Calculated properties

Within CCSD(T)//ωB97X-D3(BJ), gaseous S2Cl2 (name: disulfur dichloride) is found to have a vertical ionization energy of 10.00 eV, an adiabatic ionization energy of 9.40 eV and an adiabatic electron affinity of 2.04 eV. gaseous Rh(MeCp)(C2H4)2 (name: bis(ethylene)(methylcyclopentadienyl)rhodium) was studied in r²SCAN-D4//ωB97X-D3(BJ) (remark: not checked against measurements), where its vertical ionization energy equals 7.17 eV and its adiabatic ionization energy equals 6.69 eV. gaseous Te(SiMe3)2 (name: bis(trimethylsilyl)tellurium) was studied in B2GP-PLYP-D3(BJ)//ωB97X-D3(BJ) (remark: not checked against measurements), where its vertical ionization energy equals 7.66 eV and its adiabatic ionization energy equals 7.31 eV. Within PBE0-D3(BJ)//ωB97X-D3(BJ), gaseous MoMeCl3 (name: trichloro(methyl)molybdenum) (remark: not checked against measurements) is found to have a vertical ionization energy of 8.60 eV, an adiabatic ionization energy of 8.40 eV, a vertical electron affinity of 1.53 eV, an adiabatic electron affinity of 2.25 eV and an anion vertical detachment energy of 2.97 eV. gaseous GeMe2(OH)2 (name: dihydroxydimethylgermane) was studied in B2GP-PLYP-D3(BJ)//ωB97X-D3(BJ) (remark: not checked against measurements), where its vertical ionization energy equals 10.52 eV and its adiabatic ionization energy equals 9.53 eV. gaseous MoMe (name: methylmolybdenum) was studied in PBE0-D3(BJ)//ωB97X-D3(BJ) (remark: not checked against measurements), where its vertical ionization energy equals 7.38 eV, its adiabatic ionization energy equals 7.35 eV, its vertical electron affinity equals 0.33 eV, its adiabatic electron affinity equals 0.36 eV and its anion vertical detachment energy equals 0.34 eV. gaseous SnFBr3 (name: tribromofluorotin) was studied in PBE0-D3(BJ)//ωB97X-D3(BJ) (remark: not checked against measurements), where its vertical ionization energy equals 10.79 eV, its adiabatic ionization energy equals 10.46 eV, its vertical electron affinity equals 1.60 eV, its adiabatic electron affinity equals 2.69 eV and its anion vertical detachment energy equals 3.50 eV. Within r²SCAN-D4//ωB97X-D3(BJ), gaseous SnEt3Cl (name: chlorotriethyltin) (remark: not checked against measurements) is found to have a vertical ionization energy of 8.73 eV, an adiabatic ionization energy of 8.11 eV, an adiabatic electron affinity of 0.31 eV and an anion vertical detachment energy of 1.85 eV. gaseous AlH2(NCO) (name: dihydrido(isocyanato)aluminium) was studied in B2GP-PLYP-D3(BJ)//ωB97X-D3(BJ) (remark: not checked against measurements), where its vertical ionization energy equals 10.95 eV, its adiabatic ionization energy equals 10.68 eV, its vertical electron affinity equals 0.16 eV, its adiabatic electron affinity equals 0.64 eV and its anion vertical detachment energy equals 1.53 eV. gaseous SiH2F (name: fluorosilyl radical) was studied in B2GP-PLYP-D3(BJ)//ωB97X-D3(BJ) (remark: not checked against measurements), where its vertical ionization energy equals 9.09 eV, its vertical electron affinity equals 0.77 eV and its anion vertical detachment energy equals 1.89 eV. gaseous InMe(NMe2)2 (name: bis(dimethylamido)(methyl)indium) was studied in PBE0-D3(BJ)//ωB97X-D3(BJ) (remark: not checked against measurements), where its vertical ionization energy equals 6.99 eV, its adiabatic ionization energy equals 6.79 eV, its adiabatic electron affinity equals 0.57 eV and its anion vertical detachment energy equals 1.25 eV. Within B2GP-PLYP-D3(BJ)//ωB97X-D3(BJ), gaseous Ru(CO)3(OH2) (name: aquatricarbonylruthenium) (remark: not checked against measurements) is found to have a vertical ionization energy of 8.07 eV, an adiabatic ionization energy of 7.25 eV, a vertical electron affinity of 0.52 eV, an adiabatic electron affinity (the anion is in loosely held pieces) of 1.32 eV and an anion vertical detachment energy (the anion is in loosely held pieces) of 2.64 eV. Within r²SCAN-D4//ωB97X-D3(BJ), gaseous TaS (name: tantalum monosulfide) (remark: not checked against measurements; a ground state's spin is unsure) is found to have a vertical ionization energy of 7.19 eV and an adiabatic ionization energy of 7.18 eV. gaseous Co(NMe2) (name: (dimethylamido)cobalt) was studied in r²SCAN-D4//ωB97X-D3(BJ) (remark: not checked against measurements; a ground state's spin is unsure; not a one-electron transition, so may not be a spectrum's first strong band), where its vertical ionization energy equals 6.65 eV. Within CCSD(T)//ωB97X-D3(BJ), gaseous MeSO3H (name: methanesulfonic acid) is found to have a vertical ionization energy of 11.87 eV and an adiabatic ionization energy of 10.98 eV. gaseous BCl3(NMe3) (name: trichloro(trimethylamine)boron) was studied in PBE0-D3(BJ)//ωB97X-D3(BJ) (remark: not checked against measurements), where its vertical ionization energy equals 9.75 eV and its adiabatic ionization energy (the cation is in loosely held pieces) equals 8.60 eV. Within B2GP-PLYP-D3(BJ)//ωB97X-D3(BJ), gaseous Zr(vinyl)(OMe)3 (name: trimethoxo(vinyl)zirconium) (remark: not checked against measurements) is found to have a vertical ionization energy of 8.95 eV and an adiabatic ionization energy of 7.93 eV. Within CCSD(T)//ωB97X-D3(BJ), gaseous PH2(NMe2) (name: (dimethylamino)phosphine) (remark: not checked against measurements) is found to have a vertical ionization energy of 8.81 eV and an adiabatic ionization energy of 7.88 eV. gaseous AlCl(NEt2) (name: chloro(diethylamido)aluminium) was studied in ωB97M-V//ωB97X-D3(BJ) (remark: not checked against measurements), where its vertical ionization energy equals 7.66 eV, its adiabatic ionization energy equals 6.30 eV, its vertical electron affinity equals 1.23 eV, its adiabatic electron affinity equals 1.87 eV and its anion vertical detachment energy equals 2.29 eV. Within r²SCAN-D4//ωB97X-D3(BJ), gaseous WO(NMe2)2 (name: bis(dimethylamido)oxotungsten) (remark: not checked against measurements) is found to have a vertical ionization energy of 6.15 eV, an adiabatic ionization energy of 6.12 eV, an adiabatic electron affinity of 0.25 eV and an anion vertical detachment energy of 0.94 eV. Within CCSD(T)//ωB97X-D3(BJ), gaseous CF2ClBr (name: bromochlorodifluoromethane) is found to have a vertical ionization energy of 11.44 eV and an adiabatic ionization energy of 11.10 eV. Within ωB97M-V//ωB97X-D3(BJ), gaseous ZrOCl (name: chlorooxozirconium) (remark: not checked against measurements) is found to have a vertical ionization energy of 7.22 eV, an adiabatic ionization energy of 7.13 eV and a vertical electron affinity of 1.49 eV. gaseous ZrCl3 (name: zirconium trichloride) was studied in r²SCAN-D4//ωB97X-D3(BJ), where its vertical ionization energy equals 8.00 eV. gaseous Rh(SiH3) (name: (silyl)rhodium) was studied in PBE0-D3(BJ)//ωB97X-D3(BJ) (remark: not checked against measurements), where its vertical ionization energy equals 8.36 eV, its adiabatic ionization energy (the cation is rearranged) equals 7.37 eV, its vertical electron affinity equals 1.23 eV, its adiabatic electron affinity equals 1.35 eV and its anion vertical detachment energy equals 1.45 eV. Within B2GP-PLYP-D3(BJ)//ωB97X-D3(BJ), gaseous SiF2(OtBu) (name: (tert-butoxo)difluorosilicon) (remark: not checked against measurements) is found to have a vertical ionization energy of 8.94 eV, an adiabatic ionization energy of 7.38 eV, a vertical electron affinity of 0.94 eV, an adiabatic electron affinity of 1.87 eV and an anion vertical detachment energy of 2.81 eV. Within ωB97M-V//ωB97X-D3(BJ), gaseous Ru(Me-amd) (name: (N,N'-dimethylacetamidinato)ruthenium) (remark: not checked against measurements; a ground state's spin is unsure; not a one-electron transition, so may not be a spectrum's first strong band) is found to have a vertical ionization energy of 6.29 eV. Within r²SCAN-D4//ωB97X-D3(BJ), gaseous AlOF (name: fluorooxoaluminium) (remark: not checked against measurements) is found to have a vertical ionization energy of 10.50 eV, an adiabatic ionization energy of 10.23 eV, a vertical electron affinity of 1.21 eV, an adiabatic electron affinity of 1.73 eV and an anion vertical detachment energy of 2.38 eV. Within ωB97M-V//ωB97X-D3(BJ), gaseous GaMe2Et (name: ethyldimethylgallium) is found to have a vertical ionization energy of 9.12 eV. Within r²SCAN-D4//ωB97X-D3(BJ), gaseous ZrEt (name: ethylzirconium) (remark: not checked against measurements; a ground state's spin is unsure) is found to have a vertical ionization energy of 6.01 eV, an adiabatic ionization energy (the cation is rearranged) of 5.71 eV, a vertical electron affinity of 0.62 eV and an adiabatic electron affinity of 0.69 eV. Within PBE0-D3(BJ)//ωB97X-D3(BJ), gaseous TaF5(NH3) (name: amminepentafluorotantalum) (remark: not checked against measurements) is found to have a vertical ionization energy of 13.12 eV, an adiabatic ionization energy (the cation is in loosely held pieces) of 10.53 eV, an adiabatic electron affinity of 0.29 eV and an anion vertical detachment energy of 1.17 eV. gaseous WBr4 (name: tungsten tetrabromide) was studied in PBE0-D3(BJ)//ωB97X-D3(BJ) (remark: not checked against measurements), where its vertical ionization energy equals 7.96 eV, its adiabatic ionization energy equals 7.78 eV, its vertical electron affinity equals 1.76 eV, its adiabatic electron affinity equals 2.27 eV and its anion vertical detachment energy equals 2.78 eV. Within PBE0-D3(BJ)//ωB97X-D3(BJ), gaseous YCl2(OiPr) (name: dichloro(isopropoxo)yttrium) (remark: not checked against measurements) is found to have a vertical ionization energy of 9.86 eV, an adiabatic ionization energy of 9.22 eV, a vertical electron affinity of 0.99 eV, an adiabatic electron affinity of 1.13 eV and an anion vertical detachment energy of 1.33 eV.